Compound & Symmetry & Functional & Total-energy difference E − E_Cc [meV atom⁻¹] \\
\hline
SiO2 & P6222 & non-SCC DFTB (tight binding) & -2.97 \\